HSE06@PBE run on t-O2Zr, under biaxial strain of +1% in the (110) plane finished: theoretical VBM–CBM gap = 6.08 eV; vs observed: unstrained O2Zr (tetragonal, P42/nmc): band gap 5.8 eV